DFT results

NbRh2Cu [P4/mmm] / HSE / density of states within about 0.4 eV of the Fermi level 0.200 states/eV per atom
monoclinic ZrO2 [P21/c], Zn substituting for Zr, 1 in 8 / r²SCAN / net spin moment of the cell 2 μB / largest spin moment on one atom 0.705 μB
HfPtAl [P-62m], (10-10) surface, 6.1 Å film / LDA / density of states within about 0.2 eV of the Fermi level 0.993 states/eV per atom
CuSnSb (110) [F-43m], 4.6 Å slab / PET-MAD-S 1.6 (machine-learned potential) / surface energy 0.39 J/m2
ditungsten carbide (W2C), thin (11-20)-oriented layer, ~10 Å thick, outermost W replaced by V / GGA-PBEsol / density of states within about 0.2 eV of the Fermi level 0.659 states/eV per atom / spin polarisation near the Fermi level 10.14 % / largest spin moment on one atom 0.704 μB
Y2Ni2Se [R-3m], (11-20) surface, 7.8 Å film / r²SCAN / work function 3.48 eV
BaUSi2O8 [Cmcm] / HSE (remark: doubtful: it includes the strain energy of another functional's geometry) / formation energy -3.22 eV/atom
Pt2Cu, thin (0001)-oriented layer, ~13 Å thick, outermost Pt replaced by Pd / LDA (remark: doubtful) / density of states within about 0.2 eV of the Fermi level 0.959 states/eV per atom
titanium monotelluride (TiTe) [P4/nmm] / HSEsol / density of states within about 0.4 eV of the Fermi level 0.502 states/eV per atom
ZnAlPS [R3m], B-for-Zn substitution, 1 out of 16 / r2SCAN+SOC (remark: doubtful) / substitution energy 3.83 eV
Mg6CrNiO8 [P4/mmm], neutral Ni antisite on the Mg site (site 2 of 3), periodic cell with 32 atoms / GGA-PBEsol / density of states within about 0.4 eV of the Fermi level 0.234 states/eV per atom / spin polarisation near the Fermi level -51.76 % / net spin moment of the cell 10.95 μB / largest spin moment on one atom 2.798 μB
Sc2NO [C2/c], (001) surface, 11.1 Å film / GGA-PBEsol (remark: doubtful: the cell isn't fully relaxed) / density of states within about 0.2 eV of the Fermi level 0.276 states/eV per atom
SrCuMnTe3 [P21/m] / GGA-PBEsol (remark: without LO-TO splitting) / highest zone-center phonon frequency 195 cm-1
La2Au2Al [P4/mbm] / vdW-DF3-opt1 / density of states within about 0.2 eV of the Fermi level 0.719 states/eV per atom
CoPt4Zn [P4/mmm] / GGA-PBEsol / elastic constant C13 194.8 GPa / elastic constant C33 323.4 GPa / elastic constant C44 102.4 GPa / largest spin moment on one atom 1.939 μB / Poisson's ratio (Hill average) 0.332 / longitudinal speed of sound in a polycrystal 4.571 km/s
YTiIr2Al (100) [I-4m2], 4.0 Å slab / r2SCAN+SOC (remark: doubtful) / density of states within about 0.2 eV of the Fermi level 0.721 states/eV per atom